compound	space group	method	ΔEf [eV/atom]
YIn2GaN4	P-42m, #111	PBEsol	-0.45
Mg4CuAl	I422	r2SCAN	-0.04